DFT results

DFT (LDA) run on CaMnBi2 (P4/nmm), (100) surface, 4.6 Å film (remark: not the ground state) finished: E_vac − EF = 4.18 eV